Simulation summary

O vacancy near the interface of ZrO2/SiO2 on Si(001), 1.8 Å into the amorphous ZrO2 from interface 3, the second interface of SiO2 with ZrO2, at a site bonded to 3 Zr, Fermi level at the VBM of Si, against O2 molecules; HSE06 hybrid DFT (remark: one site in one model; not checked against measurements); formation energy of the +1 charge state 5.24 eV; formation energy of the 0 charge state 6.53 eV
Si–Si bond scission by OH⁻ in water for the silicon model cluster Si(SiH3)(OH)2–SiH3, 4 further explicit waters, etchant at 1 mol/L, associative path; ωB97M-V/C-PCM//B3LYP-D4 (remark: this method missed its lab check; the change with temperature is unreliable); log10 of the per-bond transition state theory rate in s⁻¹ at 80 °C in 1 M etchant 5.2
amorphous oxide of In and Zn in the atomic ratio 5:1, O atom (bonded to 2 In and 2 Zn; 3.10 Å from the defect) at an O vacancy holding two H (charge 0; as two H on metals; the missing O was bonded to 2 In and 1 Zn; nearest metals Zn at 2.0 Å, In at 2.2 Å, In at 2.5 Å, Zn at 2.7 Å and In at 3.5 Å); r2SCAN meta-GGA (remark: such values missed their lab check; a learned potential made the glass; includes a lasting rearrangement of the glass); ¹⁷O quadrupolar coupling constant C_Q -3.73 MHz; asymmetry parameter η of the electric field gradient tensor 0.62
monoclinic hafnium(IV) oxide, Nb_Hf–C_O center, charge -2, spin 1/2, on the O site with 4 Hf at a mean 2.20 Å, about C1 symmetry, nucleus: O with 3 Hf at 2.12 to 2.14 Å and 1 Nb at 2.36 Å, 2.36 Å from the atom with the most spin; HSE06 hybrid DFT; p-projected spin magnetization within the atom's PAW sphere 0.004 electrons
Ru(acac)3* → Ru(acac)2* + acac* on Al-precovered Ru(0001) (13.2 Al/nm²), 1.59 nm² cell, acac: acetylacetonate; rev-vdW-DF2 (remark: the surface itself rearranges; the search may have missed a lower arrangement of the layer; DFT didn't follow the whole path); d(Ru–O) at the transition state for the bond being cleaved 2.05 Å; imaginary frequency of the transition state (magnitude, rigid slab) 113 cm⁻¹; zero-point energy correction to the forward activation energy -0.03 eV
a shorted capacitor of polar (Pca21) Hf0.5Zr0.5O2 (001) between Ti-ended TiN(111) electrodes, 8 cation planes thick, ordered alloy, rock-salt TiN strained to fit the film, single domain, polarization counted from cubic fluorite, with Si in place of all the outermost cations at its top interface, polarized toward the top interface; r2SCAN+rVV10 (remark: the same calculation in HSE06 missed its lab check; an interface reacted); electron barrier height for polarization directed away from the interface 0.84 eV; E_C − E_F at the interface that the polarisation points towards 0.40 eV; hole Schottky barrier height with polarization pointing away from the interface 3.74 eV; p-type SBH (polarization into the interface) 4.18 eV
Pd(111) with 1.0 Br per nm² on its terrace, etch step *Pd + *Br → PdBr(g) (the Pd is an adatom, and takes Br from the terrace), 1.05 nm² cell; transition-state theory on rev-vdW-DF2//r2SCAN+rVV10 (remark: not checked against measurements; a higher saddle may lie on the way; its electronic state is in doubt; the products lie above the transition state); log10(k [s⁻¹]) of the activated step at 25 °C 10.0; log10(k [s⁻¹]) of the activated step at 250 °C 11.0; log10(k [s⁻¹]) of the activated step at 600 °C 11.6
CCHCHCHCHC(ads) → CCHCHCHCC(ads) + H(ads) on Ir(111) at a N precoverage of 3.9 nm⁻², 1.03 nm² cell; optB88-vdW//rev-vdW-DF2 (remark: the same calculation in rev-vdW-DF2 missed its lab check on clean surfaces' barriers); reverse barrier referenced to the products adsorbed separately 1.18 eV; difference in gas-referenced transition-state energy between the covered and clean surfaces (covered − clean) 1.00 eV
Mg-doped AlP (F-43m, 7.6×10²⁰ cm⁻³, 3.12% of Al sites substituted), periodic array of neutral dopants, at the undoped r2SCAN lattice, no spin-orbit coupling; LAK on r2SCAN geometries (remark: the same calculation in HSE06 missed its lab check); free-hole optical mass m_opt 0.729 m_0; unscreened plasma frequency 1.20 eV
cobalt metal in Fm-3m, No. 225, (221) surface, unreconstructed, vicinal to (111); r2SCAN+rVV10 on rescaled PBEsol geometries (remark: not checked against measurements); electron work function 4.76 eV [measured: Co (fcc, Fm-3m): work function 5 eV]
one Se atom on free-standing graphene with a trivacancy; RPBE-D3(0) on r2SCAN+rVV10 geometries (remark: barely checked against measurements); E_ads at the preferred site (vs. isolated atom, > 0 if bound) 4.56 eV
non-crystalline Sc2O3, one Ne atom, at one cell's bottleneck, in a ring of 5 Sc and 5 O atoms, centred 1.52 Å from the nearest atom of the undisturbed glass, closest contact Ne to Sc 2.18 Å; transition-state theory on r2SCAN+rVV10 (remark: not checked against measurements; a learned potential made the glass; bonds of the glass change; one of the path's saddles is unconfirmed, so the barrier may be too low; a lower path may be missing; uncertain by an order of magnitude or more; a real film may be far more permeable); log10 P at 25 °C for that cell (dilute-gas permeability P in mol/(m·s·Pa)) -59.2; log10 P at 200 °C for that cell (dilute-gas permeability P in mol/(m·s·Pa)) -42.5; log10 P at 400 °C for that cell (dilute-gas permeability P in mol/(m·s·Pa)) -34.1
the aqueous cleavage of the Sn-O bond of SnF3-OSn(OH)3 (a cluster model of SnO2) by OH⁻, 3 further explicit waters, etchant at 1 mol/L, hydrolysis; ωB97M-V/SMD//B3LYP-D4 (remark: this method missed its lab check; the change with temperature is unreliable; the metal has fewer neighbors than in many solids, so may react far more easily than its film; the metal may hold too few waters; ωB97M-V's barriers on metals are below measured ones; forms with a further bridge, which can be much lower, were left out); ΔG‡ at 80 °C (maximum rise in G from the reactants or any prior minimum) 69.9 kJ mol⁻¹; log10 of the per-bond transition state theory rate in s⁻¹ at 80 °C in 1 M etchant 2.5
amorphous InGaZnO4 with 6.9 OH per nm², band of the antisymmetric C-H stretch of CH3 bonded to N (the lower in wavenumber of 2 such; 2 modes per cell) at the reacting site before the step O-H* + O-SiMe2(NMe2)* → (O)2SiMe2* + HNMe2 (earlier: SiMe2(NMe2)2 binds at O-H and loses NMe2 as HNMe2), 1.2 nm² cell; r2SCAN+rVV10 (remark: such values missed their lab check in r2SCAN+rVV10; one small patch, and a learned potential made the glass); minimum harmonic wavenumber among the band's modes 3023 cm⁻¹; harmonic wave number of the uppermost mode in the band 3031 cm⁻¹
the reactant complex of the gas-phase ligand exchange PtH(CH3)(cod) + BH3 → PtH2(cod) + BH2CH3, singlet; cod: 1,5-cyclooctadiene; ωB97M-V//ωB97X-D3(BJ) (remark: not checked against measurements); enthalpy change from the free reactants at 298 K -109.0 kJ mol⁻¹
zircon (ZrSiO4), point defect Vac_Zr, net spin 1 μB at charge -1 and 0 μB at charge -2; DD-r2SCAN (remark: one charge is never the lowest (negative U)); double acceptor level (-/2-) above E_v 2.25 eV; double acceptor level (-/2-) below E_c 5.43 eV
gaseous ZnCl2(NMe3), name: dichloro(trimethylamine)zinc; G0W0@ωB97X-D3(BJ)//ωB97X-D3(BJ); vertical ionization energy from occupied level 1 (counted from the HOMO, degenerate levels as one) 10.5 eV
clean InN(10-10) surface, reaction N2H4(g) → NH2* + NH2* (dissociative adsorption; NH2 goes to the N atom and NH2 to the In atom) at two bonded surface atoms (bare In and bare N), 1.61 nm² cell; HSE06-D3(BJ)//r2SCAN+rVV10 (remark: r2SCAN+rVV10 missed its lab check on barriers; a higher saddle may lie on the way); activation barrier relative to the adsorbed state 3.71 eV; energy of the transition state above the separated reactants 1.89 eV; reverse activation energy 3.94 eV
layered hexagonal (held flat) AlN with Ca on 8.33% of the cation sites and Ti on 8.33% of the cation sites, clamped to the wurtzite phase's (0001) plane at +1% biaxial strain, one quasi-random Al40Ca4Ti4N48 cell; HSE06 on r2SCAN+rVV10 geometries (remark: not checked against measurements); energy difference from the wurtzite film, E − E_film(wurtzite) 295.3 meV per formula unit
gallium monoarsenide in F-43m, No. 216, substitutional Sn on the Ga site at the As-core undissociated 60° dislocation, Burgers vector 1/2⟨110⟩, line along ⟨110⟩, glide plane (111), core structure: glide set, with a 5/7 ring and a single period, one defect per 16.0 Å of line; r2SCAN meta-GGA; nearest-neighbor distance of Sn in bulk, q = +1 2.60 Å; Löwdin charge of Sn in the bulk, charge state +1 0.50 e
decomposition of Al(C2H5)2(Cp)* into Al(C2H5)2* and (Cp)* on Al/Ir-terminated IrAl(110); harmonic transition-state theory on rev-vdW-DF2 (remark: this method missed its lab check on barriers; an adsorbate's ring lies on the surface, and has nearly left its metal); log10(k_f/s⁻¹) at 200 °C 6.7; log10(k_f/s⁻¹) at 300 °C 8.2; log10(k_f/s⁻¹) at 400 °C 9.2
amorphous oxide of Ga and Zn in the atomic ratio 1:1, Zn atom (neighbours O at 1.94, 1.94, 1.96 and 2.06 Å; nearest metal Ga at 2.91 Å; 4.58 Å from the defect) at an O vacancy holding one H (charge 0; as H on metal; the missing O was bonded to 1 Ga and 3 Zn; nearest metals Zn at 1.9 Å, Zn at 2.1 Å, Ga at 2.1 Å, Zn at 3.0 Å and Ga at 3.3 Å); HSE06 on r2SCAN geometries (remark: a learned potential made the glass; the structure isn't a minimum in HSE06; it may ionize in a larger cell; this form is never the stable one in HSE06); atomic s spin population ρ_s in the PAW sphere 0.008 electrons; p-projected spin density integrated over the atomic PAW sphere 0.001 electrons; n_d↑ − n_d↓ in the atom's PAW sphere 0.001 electrons
amorphous oxide of In and Ga in the atomic ratio 1:1, Ga atom (bonded to 4 O; 3.83 Å from the defect) at an O vacancy holding one H (charge -1; as H on metal; the missing O was bonded to 4 In; nearest metals In at 2.0 Å, In at 2.1 Å, In at 2.3 Å, In at 2.4 Å and In at 3.8 Å); r2SCAN meta-GGA (remark: such values missed their lab check; a learned potential made the glass; it may ionize in a larger cell; metals trap two of the electrons, and in HSE06 such forms are almost never as stable as charge +1); ⁷¹Ga quadrupolar coupling constant C_Q -23.1 MHz; asymmetry parameter η of the electric field gradient tensor 0.45
hafnium zirconate in Pc, No. 7, H_i–Ti_Hf center, polar orthorhombic phase, Hf and Zr in alternate (001) planes, charge +1, atom: O with 1 H at 0.97 Å, 1 Ti at 2.12 Å, 1 Hf at 2.29 Å and 1 Zr at 2.39 Å, 1.0 Å from the defect; r2SCAN ΔSCF (remark: such values missed their lab check); oxygen 1s core-electron binding energy minus its value at the same site in the defect-free lattice 2.24 eV; O 1s core-level shift with respect to the site-averaged pristine bulk value 2.02 eV; initial-state contribution to the O 1s core-level shift relative to the same site in the perfect crystal 1.72 eV; screening contribution to the O 1s binding-energy shift with respect to the corresponding site in the pristine crystal 0.52 eV
amorphous oxide of Ga and Zn in the atomic ratio 2:1, Ga atom (with a share of the trapped electrons; neighbours O at 1.83, 1.97 and 2.00 Å; nearest metal Ga at 2.46 Å; 2.41 Å from the defect) at interstitial H (charge -1; as a hydroxyl; nearest metals Zn at 2.4 Å, Ga at 2.4 Å, Ga at 2.4 Å, Zn at 2.5 Å and Ga at 2.6 Å); HSE06 on r2SCAN geometries (remark: such values missed their lab check; a learned potential made the glass; metals trap two of the electrons; includes a lasting rearrangement of the glass); ⁷¹Ga quadrupolar coupling constant C_Q -33.2 MHz; asymmetry parameter η of the electric field gradient tensor 0.67
interstitial O in amorphous In-Ga-Zn oxide (In:Ga:Zn = 3:2:1), charge -1, with O bonded to Ga at 1.91 Å, Ga at 2.27 Å, In at 2.30 Å; r2SCAN meta-GGA (remark: a learned potential made the glass); Bader charge on that O atom -1.00 e
gaseous GeHCl2, name: dichlorogermyl radical; G0W0@ωB97X-D3(BJ)//ωB97X-D3(BJ) (remark: not checked against measurements); vertical ionization energy from occupied level 7 (counted from the HOMO, degenerate levels as one) 13.8 eV; vertical ionization energy from occupied level 8 (counted from the HOMO, degenerate levels as one) 14.0 eV; vertical ionization energy from occupied level 9 (counted from the HOMO, degenerate levels as one) 14.2 eV; vertical ionization energy from occupied level 10 (counted from the HOMO, degenerate levels as one) 17.8 eV; vertical ionization energy from occupied level 11 (counted from the HOMO, degenerate levels as one) 18.5 eV; vertical ionization energy from occupied level 12 (counted from the HOMO, degenerate levels as one) 25.1 eV
reaction AlH2(acac)* → AlH2* + acac* on Ni2Al3(10-11), acac: acetylacetonate; non-spin-polarized r2SCAN+rVV10//rev-vdW-DF2 (remark: the same calculation in rev-vdW-DF2 missed its lab check; these minima needn't be the lowest); ΔE‡_fwd relative to the local minimum adjoining the TS on the reactant side 0.437 eV; reverse activation energy relative to the adjacent product-side local minimum 0.065 eV
aqueous etching of the Si-Si bond of an edge Si(OH)F-Si on a ten-atom silicon cage capped with H (a cluster model of a (100) silicon face) by neutral HF with H3O⁺, 3 further explicit waters, etchant at 1 mol/L, its parts already together, associative path; ωB97M-V/SMD//B3LYP-D4 (remark: this method missed its lab check); E_el(reactant complex) − E_el(separated reactants) -37.7 kJ mol⁻¹; ΔE_el(separated reactants → TS1, Si–F formation + H transfer) -6.9 kJ mol⁻¹; electronic energy of INT1 (adduct) relative to the isolated reactants -47.6 kJ mol⁻¹; electronic energy of transition state 2 with respect to the isolated reactants, Si-Si cleavage and H transfer 14.2 kJ mol⁻¹; electronic energy of the post-cleavage intermediate Int2 (new ligand on the central atom) relative to the separated-reactant asymptote 4.8 kJ mol⁻¹; electronic energy of TS3 (2 H transfers) relative to the separated reactants 14.1 kJ mol⁻¹
surface-hydroxylated (0001) α-Al2O3 (areal density of bridging OH = 15.3 nm⁻²), C atom (in a molecule with no bond to the surface; bonded to 3 H and Si; one of 2 alike) of intact adsorbed SiMe2(NMe2)2, coverage 0.73 per nm²; r2SCAN on r2SCAN+rVV10 geometries; ground-state QTAIM charge of C -0.78 e; net Bader charge of the core-ionized carbon atom, core-hole charge included -1.44 e; adsorbate Bader electron gain in the core-hole state (overstates charge transfer) 0.07; full span of initial-state C 1s XPS shifts within the set of like atoms (highest − lowest) 0.11 eV
amorphous 1:2:1 indium-gallium-zinc oxide, metal with a share of the trapped electrons at an O vacancy holding one H (charge -1; with two electrons trapped on metals); r2SCAN meta-GGA (remark: such values missed their lab check; a learned potential made the glass; some sites may ionize in a larger cell; most sites are probably less stable than at charge +1); arithmetic mean of the unsigned ⁶⁷Zn quadrupole couplings C_Q (eQV_zz/h) at 7 such zinc sites 20.6 MHz; minimum magnitude of the ⁶⁷Zn quadrupolar coupling constant C_Q over 7 sites where that atom is Zn 15.5 MHz; 7-site maximum of the magnitude of C_Q = eQV_zz/h for Zn-67 where the atom in question is Zn 28.8 MHz; ⁶⁷Zn C_Q magnitude std. dev. (1σ, 7 Zn sites) 5.6 MHz
additional O atom in a-Ni50Ta50, in one cell, at the most stable site, with nearby atoms Ta 2.05, Ta 2.06, Ta 2.06, Ta 2.07 Å away, without zero-point energy; r2SCAN meta-GGA (remark: not checked against measurements; a learned potential made the glass); energy of solution per solute atom at the most favorable site with respect to gas-phase triplet O2 -3.90 eV